First-principles data

With binary-encounter-Bethe (BEB) theory on G0W0 levels//ωB97X-D3(BJ), we obtain for gaseous Ru(Me-amd) (name: (N,N'-dimethylacetamidinato)ruthenium) (remark: not checked against measurements; a ground state's spin is unsure) a peak total electron-impact ionisation cross-section of 25.3 Å² and an electron energy at the ionization cross section maximum of 70 eV.
With binary-encounter-Bethe (BEB) theory on Hartree-Fock orbitals with an ωB97M-V threshold, we obtain for gaseous Ge(vinyl)3 (name: trivinylgermanium) (remark: this method missed its lab check) a peak total electron-impact ionisation cross-section of 18.0 Å².
Calculations on gaseous GaF3(C2H4) (name: (ethylene)trifluorogallium) with binary-encounter-Bethe (BEB) theory on G0W0 levels//ωB97X-D3(BJ) (remark: this method missed its lab check) yield a peak total electron-impact ionisation cross-section of 11.0 Å².
Calculations on gaseous Pd(acac)2 (name: bis(acetylacetonato)palladium) with binary-encounter-Bethe (BEB) theory on G0W0 levels//ωB97X-D3(BJ) (remark: not checked against measurements) yield a peak total electron-impact ionisation cross-section of 38.8 Å² and an electron energy at the ionization cross section maximum of 80 eV.